HSE06 ΔSCF on r2SCAN+rVV10 geometries predicts that a surface O atom (bonded to H and 2 Hf, and to Hf of the adsorbate; 1.1 Å below the adsorbate-free surface's top heavy atom) beside the adsorbed product of the step O-Hf(NEtMe)3* + H2O → O-Hf(NEtMe)2(OH)* + HNEtMe (earlier: Hf(NEtMe)4 binds at O-H and loses NEtMe as HNEtMe) on amorphous HfO2 with 6.7 OH per nm² (coverage 0.84 per nm²) (remark: its lab check passed, but had no case like this; one small patch, and a learned potential made the glass; the product may have lower forms) has an EB(O 1s) (adsorbate-free surface E_vac = 0, calibrated to one experimental line) of 536.75 eV and a XPS chemical shift of O 1s from the substrate component of 2.40 eV.